Ga2S3 (Cm, No. 8), [001] axis strained by +1.6%, remaining dimensions unchanged by LMBJ -> electron effective mass 0.49 m_e
LuZrBi (P4/nmm, No. 129) by LDA (VWN) -> density of states N(E) averaged over approximately E_F ± 0.2 eV 0.841 states/eV per atom